Calculations on Na replacing Y (Na_Y) in Y₃Al₅O₁₂ garnet with DD-RSH-CAM (remark: this charge state isn't settled) yield a closest sodium–oxygen distance, charge state +4 of 2.14 Å, a Na dopant offset from the lattice site at q = +4 of 0.54 Å, a closest sodium–oxygen distance, charge state +3 of 2.18 Å and a Na dopant offset from the lattice site at q = +3 of 0.52 Å.